Computed values

Q: What does DFT (r2SCAN) give for an O atom (neighbours Ga at 1.83 Å (which has 4 O), Ga at 1.87 Å (3 O), Zn at 1.90 Å (4 O); 3.48 Å from the defect) at an O vacancy (charge 0; the missing O was bonded to 3 In and 1 Ga; nearest metals In at 1.5 Å, Ga at 1.8 Å, In at 2.6 Å, In at 2.7 Å and Ga at 3.2 Å) in amorphous InGaZnO4 of low density (5.53 g/cm³) (remark: not checked against measurements; a learned potential made the glass; includes a lasting rearrangement of the glass; with the core hole its sign may differ)?
A: The O 1s BE shift (initial state only) vs. mean O BE of the defect-free film is -0.17 eV and the ΔE$_{B}$(O 1s, initial state) with respect to the same site in the defect-free cell is -0.33 eV.